Computed values

Within r²SCAN+D3(BJ)-ATM, TiGeSi₂O₈ (C2) (remark: doubtful: it includes the strain energy of another functional's geometry) is found to have an energy of mixing ΔE_mix (reference states: GeSiO₄ and TiSiO₄, both in space group C2221) of 5.750 meV per atom.